chromium diselenide (space group R3m), at T = 300 K; r2SCAN+rVV10; lattice thermal conductivity along the a axis within a single 100 nm grain 19 W/m·K; lattice thermal conductivity κL of an individual 100 nm crystallite along the b axis 19 W/m·K; lattice contribution to the thermal conductivity along c within one grain of size 100 nm 0.98 W/m·K
sodium lutetium sulfide (space group R-3m), at T = 600 K; DFT-r2SCAN; lattice thermal conductivity along the a axis within a single 100 nm grain 2.2 W/m·K; lattice thermal conductivity κL of an individual 100 nm crystallite along the b axis 2.2 W/m·K; lattice contribution to the thermal conductivity along c within one grain of size 100 nm 0.69 W/m·K